First-principles data

crystal & symmetry & case & theory & remark & result \\
\hline
amorphous Si3N4 with 4.3 NH2 and 4.3 NH per nm² & - & etch step (*N)3Si(NH2) + HF(g) + HF(g) → (*N)2SiF(NH2) + *NH + HF(g) (HF breaking the Si-N back bond, with a second HF as the proton's relay), one Si at the site coordinated before the step to N at 1.73, 1.73, 1.79 and 1.79 Å, 1.16 nm² simulation cell & HSE06-D3(BJ)//r2SCAN+rVV10 & not checked against measurements; its edge-sharing tetrahedra may be unusually reactive; one patch of a glass that a learned potential made; one site of one small amorphous model; the surface is metastable, as it has a lower form & reaction energy ΔE = E(separated products) − E(separated reactants) -1.86 eV; final-state energy before desorption, relative to the separated reactants -2.63 eV; desorption energy of the gaseous reaction product 0.77 eV \\
reaction of the OH⁻ anion with Si(OH)3–N(CH3)2 (model compound for SiCN) that cleaves the Si–N linkage in water & - & extra explicit waters: 3, etchant: 1 M, mechanism: direct (no adduct), path: alternative to the lowest found & PBE0-D3(BJ)/SMD//B3LYP-D4 & this method missed its lab check; ωB97M-V's Si-N barriers are far below those from measured etch rates & ΔG‡(25 °C, largest rise from reactants or any earlier minimum) 64.5 kJ mol⁻¹ \\
gas-phase dissociation GaMe2(GeH3)⁻ → GaMe2 + GeH3⁻ & - & - & ωB97M-V//ωB97X-D3(BJ) & not checked against measurements & dissociation energy at 0 K 1.63 eV \\
Ag substituting for one Ru atom at a depth of 4.6 Å in Ru(10-10) & - & - & RPBE on rescaled rev-vdW-DF2 geometries & the same calculation in rev-vdW-DF2 missed its lab check on pure metals & Ag_Ru defect formation energy with chemical potentials from solid Ag and solid Ru 1.79 eV \\
Mg in place of Zr at the 180° domain wall on (010) in polar orthorhombic (Pca21) ZrO2 & - & with the tetragonal pattern reversed and the polar layers in register, which is locally Pbca, charge -2, defect at (0, 0, 0) of the non-polar parent's cell, one defect per 54 Å² of wall, wall moving with oxygen crossing the cation plane & HSE06 on r2SCAN+rVV10 geometries & not checked against measurements; uncorrected for its images' field, which can attract the wall & easier-direction activation barrier for a domain-wall step across the defect 0.867 eV; barrier to the wall stepping through the defect in the less favorable direction 0.906 eV; highest overall energy barrier for domain-wall motion past the defect in the easier direction 0.870 eV; maximum cumulative energy rise as the domain wall passes the defect, harder direction 0.906 eV \\
gas-phase reaction CH3NNH → CH3NN + H & - & - & ωB97M-V//PBE0-D3(BJ) & not checked against measurements & molar enthalpy of reaction at 298 K 273.0 kJ mol⁻¹ \\
amorphous In-Zn-O with In:Zn = 1:2 & - & O atom (bonded to 1 In and 3 Zn; 3.21 Å from the defect) at an O vacancy holding one H (charge +1; as H on metal; the missing O was bonded to 1 In and 2 Zn; nearest metals Zn at 1.9 Å, In at 2.0 Å, Zn at 2.0 Å, In at 3.2 Å and Zn at 3.3 Å) & DFT (r2SCAN) & not checked against measurements; a learned potential made the glass; without the cell's charged background, about 0.2 eV higher per unit of positive charge; with the core hole its sign may differ & O 1s binding energy shift in the initial-state approximation, relative to the O mean in the pristine film 0.37 eV; initial-state chemical shift of the O 1s XPS binding energy from the same atom's defect-free value 0.08 eV \\
bare TiN(100) & - & ordered monolayer of the phosphonic acid C12H11O3P (R-PO(OH)2 → RPO3H* + ½ H2, R = biphenyl-4-yl), 3.74 molecules per nm², 1 per cell & rev-vdW-DF2 & not checked against measurements & reaction energy per molecule relative to the uncoated surface and gas-phase molecules (negative = favorable) -3.72 eV; reaction energy per unit area relative to the uncoated surface and gas-phase molecules (negative = favorable) -13.9 eV/nm²; bare-substrate work function 3.20 eV \\
polar orthorhombic (Pca21) Hf0.5Zr0.5O2 with Gd on 6.25% of the cation sites, Ga on 6.25% of the cation sites and compensating vacancies on 3.12% of the O sites & - & stress-free, one quasi-random Hf14Zr14Gd2Ga2O62 cell & r2SCAN+rVV10 & - & unit-cell volume per cation site 33.74 Å^3; average polar distortion amplitude per anion, measured from the fluorite positions 0.242 Å \\
Al,Y-codoped polar orthorhombic (Pca2_1) HfO2 with Al on 6.25% and Y on 6.25% of the cation sites and compensating vacancies on 3.12% of the O sites & - & no applied stress, random alloy modelled by one Hf28Al2Y2O62 SQS, single-domain, axis convention: 1 the longest axis, 3 parallel to P on the fluorite-referenced branch & DFT-PBEsol & not checked against measurements; the polar phase is strongly distorted & C11 290 GPa; C22 387 GPa; C33 380 GPa; C23 125 GPa; C13 86 GPa; C12 114 GPa \\
(111)-oriented polar orthorhombic Hf0.5Zr0.5O2 (space group Pca2_1) between short-circuited (0001)-oriented ruthenium electrodes & - & 6 cation planes thick, ordered alloy, hcp Ru strained to fit the film, abrupt single-domain model, polarization counted from cubic fluorite, with Y in place of all the outermost cations and 1/2 O removed for each outermost cation at its top interface, polarized toward the top interface, planes counted from the interface that the polarization points away from & r2SCAN+rVV10 & not checked against measurements & average atoms-in-molecules (AIM) charge per cation in cation layer 1 2.57 e; average atoms-in-molecules (AIM) charge per cation in cation layer 2 2.67 e; average atoms-in-molecules (AIM) charge per cation in cation layer 3 2.67 e; average atoms-in-molecules (AIM) charge per cation in cation layer 4 2.67 e; average atoms-in-molecules (AIM) charge per cation in cation layer 5 2.67 e; average atoms-in-molecules (AIM) charge per cation in cation layer 6 2.10 e \\
AlN(0001), with NH2 on three in four of the top Al atoms and NH3 on the rest & - & reaction N-H* + RuO4 → N-RuO3(OH)*, 1.00 nm² cell & r2SCAN+rVV10 & the polar slab has an unscreened field & dTS(H–O) of the bond formed in the reaction 1.15 Å; dTS(Ru–N) of the bond formed in the reaction 2.24 Å; dTS(N–H) of the bond cleaved in the reaction 1.36 Å; lower bound on the imaginary frequency of the transition state 1391 cm-1; ZPE(TS) − ZPE(separated reactants) -0.11 eV \\
GaN & P63mc & (11-20) cleavage, B4 structure, cut through a 1.59 Å interplanar gap, each side ending in Ga and N atoms & DFT (r2SCAN) & not checked against measurements & ideal work of separation to form two surfaces relaxed with (1×1) periodicity 3.89 J m-2; ideal work of separation W_sep to create two unrelaxed surfaces 4.81 J m-2; maximum traction under rigid separation 38.5 GPa; opening displacement at peak traction 0.49 Å; rigid decohesion energy per bond crossing the cleavage plane 2.15 eV \\
an isolated pair of neutral Al and Sn atoms & - & lowest electronic state found, relative to the separate atoms & scalar-relativistic CCSD(T) & not checked against measurements & interatomic potential at 1.2 Å 46.44 eV; interatomic potential at 1.3 Å 31.42 eV; interatomic potential at 1.4 Å 21.42 eV; interatomic potential at 1.5 Å 14.53 eV; interatomic potential at 1.6 Å 9.650 eV; interatomic potential at 1.8 Å 3.581 eV \\
wz-AlN:Mg,Zr with 8.33% Mg and 8.33% Zr as percentages of all cation sites & - & 0 GPa, one Al40Mg4Zr4N48 quasirandom supercell, spatially uniform +P to −P switching through P6_3/mmc & DFT-PBEsol & the same calculation in r2SCAN+rVV10 missed its lab check; real films switch at far lower fields & intrinsic coercive field for forward switching, from the steepest slope of the energy path 18.2 MV/cm; backward intrinsic coercive field (maximum-slope estimate from the switching path) 17.3 MV/cm \\
Si(100)-(2×1):Cl with one Cl per dimer atom & - & etch step (*Si)2(*SiCl)Si• + SF6(g) → (*Si)2(*SiCl)SiF + SF5(g) (the dangling bond taking F from SF6), simulation box with 1.18 nm² in-plane area & r2SCAN+rVV10 & not checked against measurements & E_ads of the reactant (negative if bound) -0.23 eV; reaction energy ΔEr (free reactants → free products) -1.47 eV; adsorbed product complex energy with respect to the isolated reactants -1.76 eV; energy required to desorb the volatile reaction product 0.29 eV \\
clean Cu(111) vs. hydroxylated m-ZrO2(-111) with 4.5 bridging OH/nm² & - & initial uptake of tetrakis(dimethylamido)zirconium with no inhibitor, precursor partial pressure 10 Pa & transition-state theory on rev-vdW-DF2//r2SCAN+rVV10 (no better than guessing on published processes) & this method missed its lab check on sticking probabilities; first steps on ideal surfaces, not a film's selectivity; this approach missed its lab check on selectivity; uptake on Cu(111) may be too high; uptake on ZrO2 may be too high & log10 of the uptake selectivity for Cu(111) over ZrO2 (ratio of rates) at 150 °C -0.1; log10 of the uptake selectivity for Cu(111) over ZrO2 (ratio of rates) at 250 °C -1.1; log10 of the uptake selectivity for Cu(111) over ZrO2 (ratio of rates) at 350 °C -2.2 \\
amorphous In-Ga-Zn oxide (In:Ga:Zn = 1:3:6) & - & Zn atom (bonded to 3 O; to 4 O without the defect; 2.34 Å from the defect) at an O vacancy (charge 0; the missing O was bonded to 1 Ga and 3 Zn; nearest metals Zn at 1.5 Å, Ga at 1.5 Å, Zn at 2.0 Å, Zn at 2.3 Å and Zn at 3.4 Å) & DFT (r2SCAN) & such values missed their lab check; a learned potential made the glass & nuclear quadrupole coupling constant C_Q of ⁶⁷Zn 54.1 MHz; EFG tensor asymmetry 0.28 \\
the gas-phase reaction BMe2(OEt) → BMe(OEt) + Me & - & - & CCSD(T)//PBE0-D3(BJ) & not checked against measurements & BDE_298 424.5 kJ mol⁻¹ \\
InP & F-43m & in compression along [100], other stresses relaxed & DFT (r2SCAN) & - & deformation energy (24% compressive strain) 199.7 meV/atom; deformation energy (26% compressive strain) 227.6 meV/atom; deformation energy (28% compressive strain) 256.1 meV/atom; deformation energy (30% compressive strain) 285.4 meV/atom \\
CH3C(CH)OH adsorbed on the Ni(111) surface & - & - & rev-vdW-DF2 & - & Bader charge on the adsorbate (net) -0.22 e; adsorption-induced work function change at a coverage of one adsorbate per 0.85 nm² -0.71 eV; largest harmonic frequency of the adsorbed species 3179 cm-1 \\
interstitial O in a stack of orthorhombic Hf0.5Zr0.5O2 between TiN(111) electrodes with 5.6 more O per nm² & - & interface 1, 1.2 Å from the electrode's surface plane, 6.3×10¹³ /cm² & DFT-PBEsol & one site in one model; the defect moves or rebonds away from this site & Bader electron transfer from the defect to the electrode -0.01; oxygen Bader charge -1.32 e \\
CO adsorbed on fluorinated α-Al2O3(0001), with 15.3 bridging F per nm² & - & coverage 0.73 per nm², intact & RPA@PBEsol//r2SCAN+rVV10 & not checked against measurements & ΔE_ads (negative means binding) -0.06 eV \\
monoclinic ZrO2(-111), hydroxylated (4.5 bridging OH per nm²) & - & reaction C4H9O2* + H2O → C4H10O2 + OH* at a full inhibitor layer of butanal (bound by butanal + H* → C4H9O*; 3.0 per nm²), surface cell area 1.33 nm², p = 10 Pa & transition-state theory on rev-vdW-DF2//r2SCAN+rVV10 & r2SCAN+rVV10 missed its lab check on layers' densities and losses; a higher saddle may lie on the way & Arrhenius parameter Ea for the rate constant from the adsorbed state at 250 °C 1.20 eV; log10 of the rate constant from the adsorbed state in s⁻¹ at 250 °C 0.9; log10 of the reverse rate constant in s⁻¹ at 250 °C 11.0; log10 of the reaction probability per surface collision at 250 °C -10.1 \\
the aqueous oxidation of the Ge-H bond of GeH(GeH3)2-H (a cluster model of germanium) by H2O2 & - & 1 further explicit water, etchant at 1 mol/L, one-step oxidation & r2SCAN-D4/SMD//B3LYP-D4 & this method missed its lab check & Gibbs free energy of the reactant complex relative to the separated reactants at 25 °C 28.6 kJ mol⁻¹; Gibbs energy of activation Δ‡G at 25 °C referenced to the separated reactants (Ge–O and H–O bond making, Ge–H and O–O bond breaking) 86.9 kJ mol⁻¹; ΔG of the product complex vs. separated reactants (25 °C) -332.5 kJ mol⁻¹ \\
the first transition state in the aqueous cleavage of the Si-O bond of Si(OSiH3)2F-OSiH3 (a cluster model of SiO2) by H3PO4 with H3O⁺ & - & 3 further explicit waters, etchant at 1 mol/L, its parts already together, associative path; at this point: Si-O forms & ωB97M-V/SMD//B3LYP-D4 & - & WBI(Si–O_leaving) 0.77; charge of the central Si in Knizia's intrinsic atomic orbital scheme 1.95 e; charge of the departing O atom in the intrinsic atomic orbital basis -1.00 e; WBI of the forming Si–O bond 0.18 \\
hydroxylated monoclinic HfO2(-111), with 2.3 terminal OH, 2.3 bridging OH and 2.3 H2O per nm² & - & C atom (in CHO2; bonded to H and 2 O) of reacted HCOOH (split into CHO2 (on Hf) and H (on O)), coverage 0.76 per nm² & r2SCAN on r2SCAN+rVV10 geometries & other products may be lower & Bader charge on C in the ground state 1.67 e \\
InGaZnO4 with an amorphous structure & - & O atom (bonded to 1 In and 2 Ga; 3.05 Å from the defect) at an O vacancy holding one H (charge -1; as H on metal; the missing O was bonded to 3 In and 1 Ga; nearest metals Ga at 2.0 Å, Ga at 2.2 Å, In at 2.3 Å, In at 2.3 Å and In at 2.9 Å) & DFT (r2SCAN) & such values missed their lab check; a learned potential made the glass; metals trap two of the electrons, and in HSE06 such forms are almost never as stable as charge +1; includes a lasting rearrangement of the glass & ¹⁷O QCC (C_Q) 3.49 MHz; EFG tensor asymmetry 0.85 \\
F-transfer step from adsorbed CF4 to the Rh(111) surface, CF4* → CF3* + F* & - & - & optB88-vdW//rev-vdW-DF2 & the same calculation in rev-vdW-DF2 missed its lab check & barrier height from the adsorbed reactant to the transition state 1.96 eV; Ea,app (from the gas-phase reactant) 1.73 eV \\
Sn single atom on a free-standing 1H-WS2 monolayer with a single O-for-S substitution in the top S layer & - & - & RPBE on r2SCAN+rVV10 geometries & the same calculation in r2SCAN+rVV10 missed its lab check & adsorption energy at the most stable site, relative to the isolated atom (positive = bound) 0.33 eV; energy of the transition state for crossing the sheet, with the free atom as zero 6.60 eV; energy of the lowest-energy site referenced to the adatom on the pristine sheet 0.14 eV; energy at the top of the pass-through path measured from the adatom state on the pristine monolayer 7.07 eV \\
LaNi2Si & R-3m & - & r2SCAN + Boltzmann transport with electron-phonon scattering & this method missed its lab check on Hall coefficients for a constant mean free path; so anisotropic that a polycrystal's value can lie far from the mean & ordinary low-field Hall coefficient RH for B ∥ a at 295 K (negative for electrons) 2.47 ×10⁻¹⁰ m³/C; normal Hall coefficient at 295 K in a weak magnetic field parallel to c (negative for n-type conduction) 2.73 ×10⁻¹⁰ m³/C; directional mean of the ordinary Hall coefficient for ωcτ ≪ 1 at 295 K (RH < 0 for electrons) 2.56 ×10⁻¹⁰ m³/C; 295 K Hall mobility calculated from directional means (phonon scattering only) 16 cm²/Vs \\
water attack with Si–N bond rupture, facilitated by H3PO4 in aqueous solution, on Si(OH)-NH at a corner of the Si4(NH)6 cage (a silicon nitride cluster with H on all other corners) & - & 3 extra explicit H2O, [etchant] = 1 M, associative pathway & LC-ωPBE-D3(BJ)/SMD//B3LYP-D4 & this method missed its lab check; ωB97M-V's Si-N barriers are far below those from measured etch rates & ΔG‡(25 °C, largest rise from reactants or any earlier minimum) 52.3 kJ mol⁻¹; log10(k_Eyring/s⁻¹) per bond at 25 °C with 1 mol/L etchant 3.6 \\